DFT results

compound, space group, case, method, result
hcp Co, -, "(0001) surface, 14.1-Å-thick slab", r²SCAN, density of states within about 0.2 eV of the Fermi energy 0.721 states/eV per atom; electron spin polarization in an energy window around EF -64.91 %; maximum local spin moment 1.983 μB
TaNbC2, "P-6m2, No. 187", "(11-20) surface, 9.3-Å-thick slab", GGA-PBEsol, calculated E_gap 0.0 eV
In3TeSeS, "P3m1, No. 156", "(11-20) surface, 4.1-Å-thick slab", GGA-PBEsol, calculated E_gap 0.0 eV
Hf3Ta2C5, "Immm, No. 71", -, GGA-PBEsol, density of states within about 0.4 eV of the Fermi energy 0.247 states/eV per atom
wurtzite AlP, "P6_3mc, No. 186", "(10-10) surface, 10.0-Å-thick slab", MS2, valence band maximum below the vacuum level 6.0 eV
Al4P2AsSb, "R3m, No. 160", "(11-20) surface, 8.1-Å-thick slab", r²SCAN, mean nearest-neighbour distance 2.389 Å; film thickness measured between the outermost atomic centers 7.284 Å; shortest nearest-neighbor distance 2.318 Å
NaLiAl2O4, "C2/m, No. 12", "neutral antisite Na on the Li sublattice, cell size N_atoms = 32", GGA-PBEsol, average nearest-neighbor outward relaxation at the defect site 0.041 Å; largest displacement of a host atom 0.065 Å
PbCdSTe, "R3m, No. 160", "(11-20) surface, 6.4-Å-thick slab", GGA-PBE, electron affinity χ 3.2 eV
Ga8Te3Se3S2, "Pm, No. 6", "neutral vacant S site (site 1 of 2), cell size N_atoms = 32", LDA, calculated largest eigenvalue gap in the neighborhood of the Fermi level 0.418 eV; calculated HOMO-LUMO gap 0.418 eV
RuIr2NiSi8, "Cmmm, No. 65", "Zn substitutional on Ir, site fraction 1/4", r²SCAN, density of states within about 0.4 eV of the Fermi energy 0.255 states/eV per atom
Cd3S2Se, "P3m1, No. 156", -, HSE06@PBE, calculated largest eigenvalue gap in the neighborhood of the Fermi level 1.457 eV; calculated HOMO-LUMO gap 1.457 eV
B6As, R-3m, -, PET-OMat-S+D3(BJ) (machine-learned potential), enthalpy of formation -0.1 eV atom⁻¹
Li2TiWO6, R3, "V substituting for W, 1 in 4", GGA-PBE, unit-cell edge length a 5.100 Å; lattice parameter c 13.70 Å; average distance from the dopant site to its 6 nearest neighbors 1.933 Å; relative change in mean atomic volume -0.528 %
Al4GeO8, C2/m, "(001) surface, 15.1 Å film", r²SCAN, mean nearest-neighbour distance 1.783 Å; film thickness measured between the outermost atomic centers 14.28 Å; shortest nearest-neighbor distance 1.710 Å
MoVSTe3, "P3m1, No. 156", -, LDA, density of states within about 0.4 eV of the Fermi energy 0.485 states/eV per atom; electron spin polarization in an energy window around EF -21.29 %; maximum local spin moment 0.754 μB
Mn3Sn, -, "(0001)-oriented film, ~8 Å thick, outermost Mn replaced by Fe", vdW-DF-C09, E_vac − EF 4.6 eV